DFT results

| formula | symmetry | theory | spin-orbit-induced spin splitting in the valence band [meV] | linear-in-k valence-band spin-splitting parameter [eV Å] | conduction-band spin splitting Δc [meV] | spin-splitting parameter α of the conduction band [eV Å] |
|---|---|---|---|---|---|---|
| CsCuTe | C2/m | r2SCAN + SOC | 0.00 | 0.00 | 0.00 | 0.00 |
| CsTlSnO₃ | C2/c, #15 | r2SCAN + SOC | 0.00 | 0.00 | 0.00 | 0.00 |
| HgHfSe2 | R-3m | r2SCAN + SOC | 0.00 | 0.00 | 0.00 | 0.00 |
| Ag₃SeF | R3, #146 | r2SCAN + SOC | 13 | 0.08 | 9 | 0.23 |
| C16H13BrN4O4S | P-1 | r2SCAN + SOC | 0.00 | 0.00 | 0.00 | 0.00 |
| tetragonal BiOBr | P4/nmm, #129 | r2SCAN + SOC | 0.00 | 0.00 | 0.00 | 0.00 |
| KSnCl₃ | R3c, #161 | r2SCAN + SOC | 5 | 0.15 | 90 | 0.57 |
| Rb4Ru2OCl10 | I4/mmm | r2SCAN + SOC | 0.00 | 0.00 | 0.00 | 0.00 |